DFT results

bare m-HfO2(-111) surface, N atom (bonded to 2 C and Si) of intact adsorbed SiH(NMe2)3, surface coverage 0.76 nm⁻² by HSE06 ΔSCF on r2SCAN+rVV10 geometries (remark: its lab check passed, but had no case like this) → N 1s binding energy (referenced to the vacuum level of the adsorbate-free surface, calibrated to one measured line) 403.41 eV
AlN(10-10), with one NH2 on each top Al and one H on each top N, surface N atom (bonded to 3 Al, and to Zn of the adsorbate; 1.8 Å below the adsorbate-free surface's top heavy atom) beside the adsorbed product of the step N-H* + ZnEt2 → N-ZnEt* + C2H6, coverage 1.08 per nm² by PBEsol ΔSCF on r2SCAN+rVV10 geometries (remark: its lab check passed, but had no case like this; the product may have lower forms) → N 1s binding energy (referenced to the vacuum level of the adsorbate-free surface, calibrated to one measured line) 400.83 eV, binding energy offset of the nitrogen 1s photoemission peak from the substrate's own peak -0.12 eV
amorphous SiO2 with 4.1 F per nm², N atom (bonded to 2 C and Hf, and to Si of the surface) of intact adsorbed Hf(NEt2)4, coverage 0.69 per nm² by r2SCAN ΔSCF on r2SCAN+rVV10 geometries (remark: its lab check passed, but had no case like this; one small patch, and a learned potential made the glass; the surface is metastable, as it has a lower form) → N 1s binding energy (referenced to the vacuum level of the adsorbate-free surface, calibrated to one measured line) 404.72 eV
hydroxylated m-ZrO2(-111) slab with 4.5 bridge-bonded OH per nm² of surface, N atom (in C6H17HfN2O; bonded to 2 C and Hf, and to Zr of the surface) of the adsorbed product of the step O-Hf(NEtMe)3* + H2O → O-Hf(NEtMe)2(OH)* + HNEtMe (earlier: Hf(NEtMe)4 binds at O-H and loses NEtMe as HNEtMe), surface coverage 0.75 nm⁻² by r2SCAN ΔSCF on r2SCAN+rVV10 geometries (remark: its lab check passed, but had no case like this; the product may have lower forms) → N 1s binding energy (referenced to the vacuum level of the adsorbate-free surface, calibrated to one measured line) 402.50 eV
Si(100)-(2×1), with one OH and one H on each dimer, and every OH on the same side of the row, N atom (in a molecule with no bond to the surface; bonded to H, C and N; donating an H bond to O) of intact adsorbed 1,2,4-triazole, coverage 0.85 per nm² by r2SCAN ΔSCF on r2SCAN+rVV10 geometries (remark: the surface is metastable, as it has a lower form) → N 1s binding energy (referenced to the vacuum level of the adsorbate-free surface, calibrated to one measured line) 405.91 eV
(100)-oriented Si0.5Ge0.5 with a bare surface (tilted dimers, p(2×2) superstructure), N atom (bonded to H and 2 C, and to Si of the surface) of intact adsorbed HNMe2, surface coverage 0.82 nm⁻² by r2SCAN ΔSCF on r2SCAN+rVV10 geometries (remark: one random arrangement of the alloy) → N 1s binding energy (referenced to the vacuum level of the adsorbate-free surface, calibrated to one measured line) 406.18 eV
β-Si3N4(0001) surface with 6.0 OH and 6.0 NH groups per nm², N atom (in C12H33HfN4; bonded to H, 2 C and Hf) of reacted Hf(NEtMe)4 (turned into C12H33HfN4 (with H from the slab, on O)), surface coverage 0.67 nm⁻² by r2SCAN ΔSCF on r2SCAN+rVV10 geometries (remark: its lab check passed, but had no case like this; the surface is metastable, as it has a lower form; other products may be lower) → N 1s binding energy (referenced to the vacuum level of the adsorbate-free surface, calibrated to one measured line) 405.52 eV, binding energy offset of the nitrogen 1s photoemission peak from the substrate's own peak 2.69 eV, initial-state term of ΔEB(N 1s) relative to the substrate line 1.97 eV, N 1s final-state shift vs. the substrate line 0.72 eV
unpassivated germanium (100) in the p(2×2) tilted-dimer structure, N atom (in C6H18N3Zr; bonded to 2 C and Zr, and to Ge of the surface) of the adsorbed product of the step Zr(NMe2)4 → Zr(NMe2)3* + NMe2*, surface coverage 0.78 nm⁻² by HSE06 ΔSCF on r2SCAN+rVV10 geometries (remark: its lab check passed, but had no case like this; the product may have lower forms) → N 1s binding energy (referenced to the vacuum level of the adsorbate-free surface, calibrated to one measured line) 404.00 eV
α-Al2O3 (0001) (hydroxylated, bridging OH: 15.3 nm⁻²), N atom (in C12H29N3Ta; bonded to C and Ta) of the adsorbed product of the step O-H* + Ta(NtBu)(NEt2)3 → O-Ta(NtBu)(NEt2)2* + HNEt2, surface coverage 0.73 nm⁻² by PBEsol ΔSCF on r2SCAN+rVV10 geometries (remark: its lab check passed, but had no case like this; the product may have lower forms) → N 1s binding energy (referenced to the vacuum level of the adsorbate-free surface, calibrated to one measured line) 400.54 eV
TiN(111)/o-Hf0.5Zr0.5O2/TiN(111) capacitor with 5.6 excess O atoms/nm², N atom (bonded to 6 Ti at 2.13 to 2.17 Å; 3.0 Å from the defect's centre; 3.5 Å into the electrode from the electrode's outer plane that the polarization points away from) at an N vacancy (3.5 Å into the electrode from the electrode's outer plane that the polarization points towards) in a stack by PBEsol ΔSCF on r2SCAN geometries (remark: atoms' shifts narrowly missed their lab check; one small model of the interface; the oxide has a head-to-head domain wall) → N 1s BE (vs. EF, calibrated to one measured line) 397.27 eV, N 1s core-electron binding energy (CEBE) minus its mean inside the electrode without the defect 0.04 eV, N 1s initial-state shift with respect to the average binding energy in the electrode interior of the defect-free stack 0.03 eV, N 1s CLS, final-state part (ref. electrode interior mean, no defect) 0.01 eV
bare Mo(110) surface, N atom (bonded to 2 C and Si, and to Mo of the surface; one of 2 alike) of intact adsorbed SiH2(NEt2)2, surface coverage 0.65 nm⁻² by PBEsol ΔSCF on r2SCAN+rVV10 geometries (remark: its lab check passed, but had no case like this; at best metastable, as a reacted form is lower) → N 1s core-level binding energy relative to EF (calibrated against one experimental peak) 398.93 eV
GaN(10-10), with one F on each top Ga and one H on each top N, N atom (in C8H25HfN4; bonded to H, 2 C and Hf; donating an H bond to N) of reacted Hf(NMe2)4 (turned into C8H25HfN4 (with H from the slab, on F)), surface coverage 1.01 nm⁻² by PBEsol ΔSCF on r2SCAN+rVV10 geometries (remark: its lab check passed, but had no case like this; other products may be lower) → N 1s binding energy (referenced to the vacuum level of the adsorbate-free surface, calibrated to one measured line) 405.38 eV, binding energy offset of the nitrogen 1s photoemission peak from the substrate's own peak 1.54 eV